First-principles data

- Na₂KAs (space group Pmmn, no. 59): MS2 (remark: doubtful: it includes the strain energy of another functional's geometry) formation enthalpy -0.40 eV/atom
- Sn₂Au₂Ba (space group I4/mmm, no. 139): GGA-PBEsol formation enthalpy -0.61 eV/atom